Relaxed structures from a DFT study of C on N's site next to Mg on Al's site in AlN (P63mc)

They can include metastable forms and reference structures, such as a clean host or a free molecule. Learned potentials proposed many of the starting structures, and made any amorphous part.

A periodic cell (Al149CMgN149, net moment 2 μB), relaxed in HSE06:
300
Lattice="15.5237 0 0 -7.7618 13.4439 0 0 0 14.9044" pbc="T T T"
Al -0.001 1.793 0
Al 3.101 1.786 0
Al 6.212 1.786 0
Al 9.313 1.793 0
Al 12.418 1.794 -0.001
Al 4.656 4.443 0
Al -1.553 4.481 0
Al 1.553 4.48 -0.001
Al 7.759 4.48 -0.001
Al 10.866 4.481 0
Al -3.106 7.169 0
Al -0.004 7.168 0.003
Al 3.079 7.187 0.003
Al 6.234 7.187 0.002
Al 9.317 7.168 0.003
Al -4.658 9.858 0.001
Al -1.553 9.858 0.001
Al 1.55 9.865 0
Al 7.763 9.865 0
Al -3.106 12.545 0
Al 3.103 12.551 -0.001
Al 6.209 12.551 -0.001
N -0.002 1.793 1.899
N 3.09 1.758 1.894
N 6.223 1.759 1.895
N 9.315 1.794 1.899
N 12.418 1.796 1.897
N 4.656 4.325 1.86
N -1.555 4.48 1.899
N 1.553 4.48 1.901
N 7.76 4.481 1.901
N 10.867 4.48 1.899
N -3.106 7.169 1.898
N -0.026 7.17 1.901
N 2.985 7.248 1.868
N 6.328 7.248 1.868
N 9.339 7.17 1.901
N -4.655 9.858 1.898
N -1.556 9.858 1.898
N 1.535 9.888 1.895
N 4.656 9.871 1.897
N 7.778 9.888 1.895
N -6.209 12.546 1.895
N -3.106 12.539 1.897
N -0.002 12.546 1.895
N 3.103 12.556 1.897
N 6.209 12.556 1.897
Mg 4.657 6.262 2.3
Al 1.544 0.886 2.482
Al 4.656 0.888 2.477
Al 7.768 0.886 2.482
Al 10.867 0.902 2.483
Al 13.969 0.902 2.483
Al 0.001 3.586 2.483
Al 3.103 3.552 2.472
Al 6.209 3.552 2.473
Al 9.311 3.587 2.483
Al 12.418 3.585 2.483
Al -1.561 6.272 2.482
Al 1.539 6.285 2.471
Al 7.774 6.285 2.471
Al 10.873 6.272 2.482
Al -3.106 8.961 2.481
Al -0.001 8.965 2.477
Al 3.086 8.986 2.468
Al 6.226 8.986 2.468
Al 9.314 8.965 2.477
Al -4.659 11.649 2.481
Al -1.552 11.649 2.481
Al 1.549 11.665 2.481
Al 4.656 11.661 2.48
Al 7.764 11.665 2.481
N 1.54 0.884 4.382
N 4.656 0.883 4.383
N 7.772 0.884 4.382
N 10.867 0.906 4.382
N 13.969 0.906 4.382
N 3.079 3.533 4.38
N 6.232 3.534 4.381
N 0.001 3.59 4.384
N 9.311 3.59 4.384
N 12.418 3.588 4.383
N -1.555 6.272 4.383
N 1.557 6.279 4.385
N 7.755 6.279 4.385
N 10.867 6.272 4.384
N -3.105 8.96 4.382
N 0.001 8.965 4.382
N 3.091 9.02 4.378
N 6.222 9.021 4.378
N 9.312 8.965 4.382
N -4.66 11.647 4.382
N -1.551 11.647 4.382
N 1.55 11.669 4.382
N 4.656 11.673 4.381
N 7.763 11.669 4.382
C 4.658 6.206 4.539
Al -0.001 1.795 4.967
Al 3.091 1.755 4.97
Al 6.221 1.755 4.97
Al 9.314 1.795 4.967
Al 12.418 1.798 4.968
Al 4.655 4.315 4.992
Al -1.553 4.48 4.968
Al 1.56 4.475 4.968
Al 7.752 4.476 4.968
Al 10.865 4.48 4.968
Al -3.106 7.17 4.969
Al -0.014 7.174 4.968
Al 9.326 7.174 4.968
Al 3.011 7.284 4.999
Al 6.3 7.286 4.999
Al -4.656 9.857 4.966
Al -1.555 9.857 4.966
Al 1.535 9.891 4.969
Al 4.657 9.89 4.967
Al 7.778 9.892 4.969
Al -6.209 12.546 4.971
Al -3.106 12.537 4.967
Al -0.002 12.546 4.971
Al 3.103 12.561 4.967
Al 6.21 12.561 4.967
N 0 1.793 6.866
N 3.102 1.779 6.869
N 6.211 1.779 6.869
N 9.312 1.793 6.866
N 12.418 1.795 6.867
N 4.656 4.446 6.887
N -1.553 4.482 6.866
N 1.556 4.479 6.868
N 7.757 4.48 6.868
N 10.865 4.482 6.866
N -3.105 7.169 6.866
N 0 7.17 6.865
N 3.098 7.182 6.873
N 6.215 7.182 6.874
N 9.313 7.17 6.865
N -4.658 9.856 6.865
N -1.553 9.856 6.865
N 1.551 9.863 6.867
N 4.656 9.866 6.867
N 7.762 9.863 6.867
N -6.21 12.544 6.868
N -3.106 12.54 6.866
N -0.001 12.544 6.868
N 3.103 12.552 6.866
N 6.21 12.552 6.866
Al 4.657 6.259 7.432
Al 1.548 0.89 7.456
Al 4.656 0.887 7.455
Al 7.765 0.891 7.456
Al 10.866 0.9 7.453
Al 13.97 0.9 7.453
Al -0.002 3.584 7.451
Al 3.095 3.567 7.466
Al 6.217 3.568 7.466
Al 9.314 3.584 7.451
Al 12.418 3.586 7.453
Al -1.554 6.273 7.453
Al 1.544 6.267 7.459
Al 7.768 6.267 7.459
Al 10.867 6.273 7.453
Al -3.105 8.962 7.453
Al -0.002 8.963 7.454
Al 3.105 8.981 7.466
Al 6.207 8.981 7.466
Al 9.314 8.963 7.454
Al -4.658 11.648 7.454
Al -1.553 11.647 7.454
Al 1.552 11.656 7.456
Al 4.656 11.662 7.453
Al 7.761 11.656 7.456
N 10.866 0.898 9.35
N 13.97 0.898 9.35
N -0.001 3.585 9.348
N 9.314 3.585 9.348
N 12.418 3.586 9.35
N -1.552 6.274 9.349
N 4.656 6.27 9.334
N 10.865 6.274 9.349
N -3.106 8.961 9.35
N 0 8.962 9.349
N 9.313 8.962 9.349
N 4.656 11.654 9.349
N 1.549 0.894 9.351
N 4.656 0.891 9.35
N 7.763 0.894 9.351
N 3.101 3.58 9.358
N 6.211 3.58 9.358
N 1.554 6.274 9.351
N 7.759 6.274 9.351
N 3.105 8.963 9.355
N 6.208 8.963 9.356
N -4.658 11.649 9.35
N -1.553 11.649 9.35
N 1.553 11.651 9.351
N 7.76 11.651 9.351
Al -0.001 1.793 9.937
Al 3.104 1.786 9.939
Al 6.209 1.786 9.939
Al 9.314 1.793 9.937
Al 12.418 1.794 9.937
Al -1.553 4.481 9.937
Al 1.549 4.479 9.939
Al 4.656 4.481 9.938
Al 7.763 4.479 9.939
Al 10.866 4.481 9.937
Al -3.106 7.169 9.937
Al -0.001 7.17 9.938
Al 3.109 7.167 9.94
Al 6.204 7.167 9.94
Al 9.314 7.171 9.938
Al -4.658 9.857 9.938
Al -1.553 9.857 9.938
Al 1.549 9.86 9.939
Al 4.656 9.864 9.941
Al 7.763 9.86 9.939
Al -6.21 12.546 9.938
Al -3.106 12.544 9.938
Al -0.001 12.546 9.938
Al 3.104 12.55 9.938
Al 6.209 12.55 9.938
N -0.001 1.793 11.833
N 3.104 1.787 11.832
N 6.208 1.787 11.832
N 9.314 1.793 11.833
N 12.418 1.794 11.834
N -1.553 4.481 11.833
N 1.549 4.48 11.83
N 4.656 4.484 11.837
N 7.764 4.48 11.83
N 10.866 4.481 11.833
N -3.106 7.169 11.833
N -0.002 7.171 11.831
N 3.108 7.168 11.838
N 6.204 7.168 11.838
N 9.314 7.171 11.831
N -4.658 9.857 11.834
N -1.553 9.857 11.834
N 1.55 9.859 11.832
N 4.656 9.863 11.831
N 7.763 9.859 11.832
N -6.21 12.546 11.833
N -3.106 12.544 11.834
N -0.001 12.546 11.833
N 3.104 12.549 11.833
N 6.209 12.549 11.833
Al 1.551 0.895 12.42
Al 4.656 0.893 12.422
Al 7.762 0.895 12.42
Al 10.866 0.898 12.421
Al 13.971 0.898 12.421
Al -0.001 3.585 12.422
Al 3.101 3.581 12.415
Al 6.212 3.581 12.415
Al 9.314 3.585 12.422
Al 12.418 3.586 12.421
Al -1.553 6.273 12.421
Al 1.55 6.272 12.418
Al 4.656 6.271 12.448
Al 7.763 6.272 12.418
Al 10.866 6.273 12.421
Al -3.106 8.961 12.421
Al 0 8.961 12.422
Al 3.104 8.966 12.417
Al 6.208 8.966 12.417
Al 9.313 8.962 12.422
Al -4.658 11.65 12.421
Al -1.553 11.65 12.421
Al 1.552 11.652 12.42
Al 4.656 11.654 12.422
Al 7.761 11.652 12.42
N 1.547 0.893 14.314
N 4.656 0.892 14.317
N 7.765 0.893 14.314
N 10.866 0.899 14.317
N 13.97 0.899 14.317
N -0.003 3.585 14.319
N 3.092 3.574 14.304
N 6.22 3.574 14.304
N 9.315 3.585 14.319
N 12.418 3.586 14.318
N -1.555 6.273 14.317
N 1.542 6.269 14.308
N 7.771 6.269 14.308
N 10.868 6.273 14.317
N -3.106 8.961 14.319
N -0.001 8.962 14.319
N 3.103 8.976 14.306
N 6.21 8.976 14.306
N 9.313 8.962 14.319
N -4.658 11.649 14.318
N -1.553 11.649 14.318
N 1.552 11.656 14.314
N 4.656 11.658 14.318
N 7.761 11.656 14.314
N 4.656 6.271 14.36
Al 4.656 9.863 14.901
Al -6.211 12.547 14.902
Al -0.001 12.547 14.902

A periodic cell (Al149CMgN149, charge -1, net moment 1 μB), relaxed in HSE06:
300
Lattice="15.5237 0 0 -7.7618 13.4439 0 0 0 14.9044" pbc="T T T"
Al 0 1.793 0.002
Al 3.102 1.793 0.002
Al 6.211 1.793 0.002
Al 9.313 1.793 0.002
Al 12.418 1.792 0.001
Al -1.553 4.481 0.002
Al 1.555 4.483 0.001
Al 4.656 4.46 0.011
Al 7.758 4.483 0.001
Al 10.865 4.482 0.002
Al -3.106 7.169 0.001
Al -0.002 7.168 0.002
Al 3.085 7.181 0.011
Al 6.227 7.181 0.011
Al 9.314 7.168 0.002
Al -4.659 9.858 0.002
Al -1.553 9.858 0.002
Al 1.553 9.86 0.002
Al 4.656 9.855 0.001
Al 7.76 9.86 0.002
Al -6.211 12.548 0.001
Al -3.106 12.548 0.002
Al 0 12.548 0.001
Al 3.104 12.547 0.002
Al 6.209 12.547 0.002
N -0.004 1.791 1.9
N 3.09 1.764 1.895
N 6.223 1.764 1.895
N 9.317 1.791 1.9
N 12.418 1.792 1.899
N 4.656 4.341 1.864
N -1.556 4.479 1.9
N 1.549 4.48 1.899
N 7.764 4.48 1.899
N 10.868 4.479 1.9
N -3.106 7.171 1.896
N -0.033 7.172 1.895
N 2.983 7.24 1.864
N 6.33 7.24 1.864
N 9.345 7.172 1.895
N -4.654 9.861 1.898
N -1.557 9.861 1.898
N 1.534 9.885 1.895
N 4.656 9.862 1.899
N 7.779 9.885 1.895
N -6.21 12.547 1.896
N -3.106 12.543 1.898
N -0.002 12.547 1.896
N 3.104 12.551 1.9
N 6.208 12.551 1.9
Mg 4.656 6.274 2.417
Al 1.546 0.889 2.486
Al 4.656 0.895 2.48
Al 7.766 0.889 2.486
Al 10.867 0.897 2.486
Al 13.969 0.897 2.486
Al 0.002 3.586 2.486
Al 3.106 3.563 2.481
Al 6.206 3.563 2.481
Al 9.311 3.586 2.486
Al 12.418 3.583 2.486
Al -1.562 6.273 2.486
Al 1.534 6.287 2.481
Al 7.779 6.287 2.481
Al 10.874 6.273 2.486
Al -3.106 8.962 2.483
Al -0.002 8.963 2.48
Al 3.084 8.972 2.481
Al 6.229 8.972 2.481
Al 9.315 8.963 2.48
Al 4.656 11.648 2.486
Al -4.659 11.652 2.483
Al -1.553 11.652 2.483
Al 1.548 11.659 2.486
Al 7.764 11.659 2.486
N 1.543 0.885 4.385
N 4.656 0.886 4.383
N 7.77 0.885 4.385
N 10.868 0.897 4.384
N 13.969 0.897 4.384
N 3.082 3.54 4.383
N 6.231 3.54 4.383
N -0.004 3.583 4.385
N 9.317 3.583 4.385
N 12.418 3.583 4.384
N -1.567 6.272 4.385
N 1.502 6.277 4.383
N 7.811 6.277 4.383
N 10.88 6.272 4.385
N -3.106 8.963 4.384
N -0.01 8.968 4.383
N 3.076 9.004 4.383
N 6.236 9.004 4.383
N 9.322 8.968 4.383
N -4.658 11.651 4.384
N -1.553 11.651 4.384
N 1.546 11.665 4.385
N 4.656 11.655 4.385
N 7.766 11.665 4.385
C 4.656 6.274 4.579
Al -0.001 1.793 4.968
Al 3.095 1.772 4.969
Al 6.217 1.772 4.969
Al 9.314 1.793 4.968
Al 12.418 1.792 4.969
Al 4.656 4.403 4.97
Al -1.553 4.481 4.968
Al 1.558 4.485 4.962
Al 7.754 4.485 4.962
Al 10.866 4.481 4.968
Al -3.106 7.171 4.972
Al -0.023 7.173 4.969
Al 3.037 7.209 4.97
Al 6.276 7.209 4.97
Al 9.335 7.173 4.969
Al -4.655 9.861 4.968
Al -1.556 9.861 4.968
Al 1.538 9.876 4.969
Al 4.656 9.851 4.962
Al 7.775 9.876 4.969
Al -6.209 12.547 4.972
Al -3.106 12.544 4.968
Al -0.002 12.547 4.972
Al 3.104 12.548 4.968
Al 6.208 12.548 4.968
N -0.002 1.791 6.868
N 3.101 1.782 6.87
N 6.212 1.782 6.87
N 9.314 1.791 6.868
N 12.418 1.792 6.868
N 4.656 4.449 6.887
N -1.555 4.481 6.868
N 1.551 4.481 6.867
N 7.762 4.481 6.867
N 10.867 4.481 6.868
N -3.106 7.172 6.87
N -0.012 7.173 6.87
N 3.076 7.186 6.887
N 6.237 7.186 6.887
N 9.324 7.173 6.87
N -4.655 9.86 6.868
N -1.556 9.86 6.868
N 1.544 9.867 6.87
N 4.656 9.86 6.867
N 7.769 9.867 6.87
N -6.209 12.547 6.87
N -3.106 12.545 6.868
N -0.002 12.547 6.87
N 3.103 12.549 6.868
N 6.209 12.549 6.868
Al 0 3.585 7.449
Al 9.313 3.585 7.449
Al 4.656 6.274 7.396
Al 4.656 11.651 7.449
Al 1.55 0.894 7.455
Al 4.656 0.894 7.453
Al 7.763 0.894 7.455
Al 10.866 0.896 7.453
Al 13.97 0.896 7.453
Al 3.099 3.577 7.455
Al 6.213 3.577 7.455
Al 12.418 3.585 7.453
Al -1.556 6.273 7.455
Al 1.543 6.274 7.455
Al 7.77 6.274 7.455
Al 10.869 6.273 7.455
Al -3.106 8.963 7.454
Al -0.003 8.964 7.453
Al 3.1 8.97 7.455
Al 6.213 8.97 7.455
Al 9.316 8.964 7.453
Al -4.657 11.651 7.454
Al -1.554 11.651 7.454
Al 1.55 11.654 7.455
Al 7.762 11.654 7.455
N -0.004 3.583 9.348
N 9.316 3.583 9.348
N 4.656 6.274 9.322
N 4.656 11.655 9.348
N 1.55 0.895 9.352
N 4.656 0.894 9.351
N 7.763 0.895 9.352
N 10.866 0.897 9.351
N 13.97 0.897 9.351
N 3.099 3.581 9.353
N 6.213 3.581 9.353
N 12.418 3.584 9.351
N -1.555 6.273 9.352
N 1.546 6.272 9.353
N 7.767 6.272 9.353
N 10.868 6.273 9.352
N -3.106 8.963 9.352
N -0.003 8.964 9.351
N 3.103 8.968 9.353
N 6.21 8.968 9.353
N 9.315 8.964 9.351
N -4.658 11.651 9.352
N -1.554 11.651 9.352
N 1.551 11.654 9.352
N 7.761 11.654 9.352
Al -0.002 1.793 9.936
Al 3.104 1.791 9.936
Al 6.209 1.791 9.936
Al 9.314 1.793 9.936
Al 12.418 1.792 9.937
Al -1.553 4.48 9.936
Al 1.549 4.48 9.934
Al 4.656 4.488 9.923
Al 7.763 4.48 9.934
Al 10.866 4.48 9.936
Al -3.106 7.17 9.938
Al -0.002 7.17 9.936
Al 3.109 7.167 9.923
Al 6.203 7.167 9.923
Al 9.314 7.17 9.936
Al -4.658 9.859 9.938
Al -1.553 9.859 9.938
Al 1.551 9.86 9.936
Al 4.656 9.861 9.934
Al 7.762 9.86 9.936
Al -6.21 12.548 9.938
Al -3.106 12.548 9.938
Al -0.001 12.548 9.938
Al 3.105 12.548 9.937
Al 6.208 12.548 9.937
N -0.002 1.793 11.834
N 3.104 1.789 11.831
N 6.209 1.789 11.831
N 9.314 1.792 11.834
N 12.418 1.792 11.835
N -1.554 4.48 11.834
N 1.548 4.479 11.828
N 4.656 4.485 11.826
N 7.764 4.479 11.828
N 10.866 4.48 11.834
N -3.106 7.17 11.834
N -0.003 7.172 11.831
N 3.107 7.168 11.826
N 6.206 7.168 11.826
N 9.316 7.172 11.831
N -4.657 9.859 11.835
N -1.554 9.859 11.835
N 1.549 9.86 11.831
N 4.656 9.863 11.828
N 7.764 9.86 11.831
N -6.21 12.547 11.834
N -3.106 12.547 11.835
N -0.001 12.547 11.834
N 3.104 12.548 11.834
N 6.208 12.548 11.834
Al 1.552 0.897 12.421
Al 4.656 0.897 12.422
Al 7.761 0.897 12.421
Al 10.866 0.896 12.422
Al 13.971 0.896 12.422
Al 0 3.586 12.423
Al 3.104 3.586 12.414
Al 6.209 3.586 12.414
Al 9.312 3.586 12.423
Al 12.418 3.585 12.422
Al -1.553 6.274 12.421
Al 1.552 6.273 12.414
Al 4.656 6.274 12.436
Al 7.76 6.273 12.414
Al 10.865 6.274 12.421
Al -3.106 8.962 12.422
Al 0 8.962 12.422
Al 3.105 8.962 12.414
Al 6.208 8.962 12.414
Al 9.313 8.962 12.422
Al -4.658 11.651 12.422
Al -1.553 11.651 12.422
Al 1.552 11.651 12.421
Al 4.656 11.65 12.423
Al 7.761 11.651 12.421
N 1.549 0.894 14.315
N 4.656 0.895 14.317
N 7.764 0.894 14.315
N 10.866 0.897 14.319
N 13.97 0.897 14.319
N -0.003 3.584 14.319
N 3.095 3.579 14.302
N 6.217 3.579 14.302
N 9.315 3.584 14.319
N 12.418 3.584 14.319
N -1.556 6.272 14.315
N 1.542 6.269 14.302
N 4.656 6.274 14.34
N 7.771 6.269 14.302
N 10.869 6.272 14.315
N -3.106 8.963 14.318
N -0.002 8.963 14.317
N 3.103 8.973 14.302
N 6.21 8.973 14.302
N 9.314 8.963 14.317
N -4.658 11.651 14.318
N -1.553 11.651 14.318
N 1.552 11.655 14.315
N 4.656 11.654 14.319
N 7.761 11.655 14.315

A periodic cell (Al149CMgN149, charge -2), relaxed in HSE06:
300
Lattice="15.5237 0 0 -7.7618 13.4439 0 0 0 14.9044" pbc="T T T"
Al 0.001 1.794 0.004
Al 3.104 1.8 0.002
Al 6.209 1.8 0.002
Al 9.312 1.794 0.004
Al 12.418 1.792 0.004
Al -1.551 4.482 0.004
Al 4.656 4.469 0.004
Al 10.863 4.482 0.004
Al -3.106 7.168 0.003
Al 0.005 7.166 0.002
Al 3.094 7.176 0.004
Al 6.219 7.176 0.004
Al 9.307 7.166 0.002
Al -4.66 9.857 0.004
Al -1.551 9.857 0.004
Al 1.558 9.855 0.002
Al 7.754 9.855 0.002
Al -6.212 12.548 0.003
Al 0.001 12.548 0.003
Al 3.104 12.545 0.004
Al 6.208 12.545 0.004
Al -3.106 12.55 0.004
N 4.656 4.34 1.84
N 2.982 7.24 1.84
N 6.331 7.24 1.84
N -0.005 1.791 1.901
N 3.09 1.765 1.894
N 6.223 1.766 1.894
N 9.317 1.791 1.901
N 12.418 1.792 1.9
N -1.556 4.478 1.901
N 1.55 4.48 1.894
N 7.763 4.48 1.894
N 10.868 4.478 1.901
N -3.106 7.17 1.898
N -0.031 7.171 1.894
N 9.344 7.171 1.894
N -4.654 9.861 1.899
N -1.557 9.861 1.899
N 1.536 9.884 1.894
N 4.656 9.86 1.894
N 7.777 9.884 1.894
N -6.21 12.547 1.898
N -3.106 12.543 1.899
N -0.001 12.547 1.898
N 3.105 12.551 1.901
N 6.207 12.551 1.901
Al 1.549 0.892 2.488
Al 4.656 0.899 2.481
Al 7.764 0.892 2.488
Al 10.866 0.896 2.488
Al 13.97 0.896 2.488
Al 0.008 3.59 2.488
Al 3.117 3.574 2.484
Al 6.195 3.574 2.484
Al 9.305 3.59 2.488
Al 12.418 3.584 2.488
Al -1.558 6.273 2.488
Al 1.549 6.291 2.484
Mg 4.656 6.273 2.523
Al 7.763 6.291 2.484
Al 10.871 6.273 2.488
Al -3.106 8.961 2.485
Al 0.002 8.961 2.481
Al 3.088 8.956 2.484
Al 6.225 8.956 2.484
Al 9.31 8.961 2.481
Al 4.656 11.641 2.488
Al -4.659 11.652 2.485
Al -1.552 11.652 2.485
Al 1.549 11.655 2.488
Al 7.763 11.655 2.488
N 1.543 0.884 4.385
N 4.656 0.884 4.384
N 7.769 0.884 4.385
N 10.867 0.897 4.386
N 13.969 0.897 4.386
N 3.084 3.539 4.383
N 6.229 3.539 4.383
N -0.003 3.584 4.387
N 9.315 3.584 4.387
N 12.418 3.583 4.386
N -1.568 6.273 4.385
N 1.502 6.279 4.383
N 7.811 6.279 4.383
N 10.88 6.273 4.385
N -3.106 8.963 4.385
N -0.011 8.968 4.384
N 3.074 9.003 4.383
N 6.238 9.003 4.383
N 9.324 8.968 4.384
N -4.657 11.651 4.385
N -1.554 11.651 4.385
N 1.545 11.664 4.385
N 4.656 11.653 4.387
N 7.767 11.664 4.385
C 4.656 6.273 4.609
Al 0.001 1.794 4.968
Al 3.098 1.779 4.97
Al 6.214 1.779 4.97
Al 9.311 1.794 4.968
Al 12.418 1.792 4.97
Al -1.55 4.482 4.968
Al 1.57 4.492 4.961
Al 4.656 4.453 4.984
Al 7.742 4.492 4.961
Al 10.863 4.482 4.968
Al -3.106 7.17 4.972
Al -0.015 7.171 4.97
Al 3.079 7.184 4.984
Al 6.233 7.184 4.984
Al 9.327 7.171 4.97
Al 4.656 9.837 4.961
Al -4.656 9.86 4.969
Al -1.555 9.86 4.969
Al 1.543 9.87 4.97
Al 7.769 9.87 4.97
Al -6.21 12.547 4.972
Al -3.106 12.545 4.969
Al -0.001 12.547 4.972
Al 3.105 12.544 4.968
Al 6.208 12.544 4.968
N -0.003 1.79 6.869
N 3.096 1.771 6.872
N 6.216 1.771 6.872
N 9.315 1.79 6.869
N 12.418 1.792 6.869
N 4.656 4.397 6.912
N -1.556 4.48 6.869
N 1.549 4.48 6.869
N 7.763 4.48 6.869
N 10.869 4.48 6.869
N -3.106 7.172 6.871
N -0.023 7.174 6.872
N 3.031 7.212 6.912
N 6.281 7.212 6.912
N 9.336 7.174 6.872
N -4.654 9.861 6.869
N -1.557 9.861 6.869
N 1.537 9.876 6.872
N 4.656 9.861 6.869
N 7.775 9.876 6.872
N -6.208 12.546 6.871
N -3.106 12.543 6.869
N -0.003 12.546 6.871
N 3.103 12.55 6.869
N 6.21 12.55 6.869
Al 4.656 6.274 7.222
Al 0.001 3.586 7.447
Al 9.311 3.586 7.447
Al 4.656 11.648 7.447
Al 1.549 0.892 7.455
Al 4.656 0.894 7.452
Al 7.764 0.892 7.455
Al 10.866 0.896 7.453
Al 13.97 0.896 7.453
Al 3.099 3.57 7.459
Al 6.214 3.57 7.459
Al 12.418 3.585 7.453
Al -1.558 6.273 7.455
Al 1.536 6.277 7.459
Al 7.777 6.277 7.459
Al 10.871 6.273 7.455
Al -3.106 8.963 7.454
Al -0.002 8.963 7.452
Al 3.093 8.974 7.459
Al 6.219 8.974 7.459
Al 9.315 8.963 7.452
Al -4.657 11.651 7.454
Al -1.554 11.651 7.454
Al 1.549 11.656 7.455
Al 7.763 11.655 7.455
N -0.008 3.581 9.347
N 9.321 3.581 9.347
N 4.656 6.274 9.268
N 4.656 11.66 9.347
N 1.548 0.892 9.354
N 4.656 0.892 9.351
N 7.765 0.893 9.354
N 10.867 0.897 9.352
N 13.969 0.897 9.352
N 3.09 3.574 9.357
N 6.222 3.574 9.357
N 12.418 3.583 9.352
N -1.558 6.272 9.354
N 1.535 6.267 9.357
N 7.777 6.267 9.357
N 10.871 6.272 9.354
N -3.106 8.963 9.354
N -0.005 8.964 9.351
N 3.101 8.98 9.357
N 6.211 8.98 9.357
N 9.317 8.964 9.351
N -4.658 11.651 9.354
N -1.554 11.651 9.354
N 1.55 11.656 9.354
N 7.762 11.656 9.354
Al -0.002 1.793 9.937
Al 3.103 1.791 9.936
Al 6.209 1.791 9.936
Al 9.314 1.793 9.937
Al 12.418 1.792 9.938
Al -1.553 4.48 9.937
Al 1.547 4.479 9.932
Al 4.656 4.501 9.883
Al 7.765 4.479 9.932
Al 10.866 4.48 9.937
Al -3.106 7.169 9.94
Al -0.002 7.17 9.936
Al 3.121 7.16 9.883
Al 6.192 7.16 9.883
Al 9.315 7.17 9.936
Al -4.658 9.858 9.939
Al -1.553 9.858 9.939
Al 1.551 9.86 9.936
Al 4.656 9.863 9.932
Al 7.762 9.86 9.936
Al -6.211 12.548 9.94
Al -3.106 12.548 9.939
Al -0.001 12.548 9.94
Al 3.105 12.548 9.937
Al 6.208 12.548 9.937
N -0.003 1.792 11.834
N 3.104 1.786 11.83
N 6.209 1.786 11.83
N 9.315 1.792 11.835
N 12.418 1.792 11.836
N -1.555 4.48 11.834
N 1.545 4.477 11.824
N 4.656 4.483 11.801
N 7.768 4.477 11.824
N 10.867 4.48 11.835
N -3.106 7.17 11.836
N -0.007 7.173 11.83
N 3.106 7.169 11.801
N 6.207 7.169 11.801
N 9.319 7.173 11.83
N -4.656 9.859 11.836
N -1.555 9.86 11.836
N 1.546 9.862 11.83
N 4.656 9.866 11.824
N 7.767 9.862 11.83
N -6.21 12.547 11.836
N -3.106 12.546 11.836
N -0.001 12.547 11.836
N 3.104 12.549 11.835
N 6.208 12.549 11.835
Al 1.552 0.897 12.422
Al 4.656 0.898 12.422
Al 7.76 0.897 12.422
Al 10.865 0.896 12.424
Al 13.971 0.896 12.424
Al 0.002 3.586 12.423
Al 3.107 3.589 12.401
Al 6.205 3.589 12.401
Al 9.311 3.586 12.423
Al 12.418 3.586 12.424
Al -1.552 6.274 12.422
Al 1.557 6.274 12.401
Al 4.656 6.274 12.409
Al 7.756 6.274 12.401
Al 10.864 6.274 12.422
Al -3.106 8.962 12.424
Al 0 8.962 12.422
Al 3.106 8.957 12.401
Al 6.207 8.957 12.401
Al 9.312 8.962 12.422
Al 1.552 11.65 12.422
Al 4.656 11.648 12.423
Al 7.76 11.65 12.422
Al -4.658 11.651 12.424
Al -1.553 11.651 12.424
N 1.549 0.894 14.316
N 4.656 0.895 14.317
N 7.764 0.894 14.316
N 10.866 0.896 14.32
N 13.97 0.896 14.32
N -0.004 3.583 14.318
N 3.095 3.579 14.289
N 6.218 3.579 14.289
N 9.316 3.583 14.318
N 12.418 3.584 14.32
N -1.556 6.272 14.316
N 1.542 6.269 14.289
N 4.656 6.274 14.307
N 7.77 6.268 14.289
N 10.868 6.272 14.316
N -3.106 8.963 14.32
N -0.002 8.963 14.317
N 3.103 8.973 14.289
N 6.209 8.973 14.289
N 9.314 8.963 14.317
N -4.658 11.651 14.32
N -1.553 11.651 14.32
N 1.551 11.654 14.316
N 4.656 11.654 14.318
N 7.761 11.654 14.316
Al 1.56 4.486 14.901
Al 7.753 4.486 14.901
Al 4.656 9.849 14.901
